Calculations on Fe3Al [Fm-3m] (+2% biaxial strain in (111), no Poisson relaxation) with SCAN+rVV10 yield a density of states within about 0.2 eV of the Fermi level of 0.930 states/eV per atom, a mean Fermi velocity of 2.926 10⁵ m/s, a spin polarisation near the Fermi level of -63.13 % and a largest spin moment on one atom of 2.636 μB. As measured, unstrained Fe3Al (ordered bcc, Fm-3m) has an ordered moment of 2.14 μB (for Fe, Fe site with eight Fe neighbours).

With HSE06+D3(BJ), we obtain for NbF4 [I4/mmm] ((001) plane strained biaxially by +2%) a volume of 13.9 Å³/atom.

With LAK, we obtain for N [Immm] (at a pressure of 3 GPa) an onset of strong absorption (10 per μm) of 8.302 eV, a reflectance at 589 nm of 4.167 %, a refractive index at 589 nm of 1.513, an extinction coefficient at 589 nm of 0.000, a refractive index at 193 nm of 1.693 and an extinction coefficient at 193 nm of 0.000. Measurements on N2 (solid) at ambient pressure find a refractive index of 1.22 (at 488 nm, 60 K).

With r2SCAN, we obtain for Mg2Hg3Te5 [I-4m2] (+1.6% biaxial strain in (001), no Poisson relaxation) a mean electron mass of 0.06 m_e.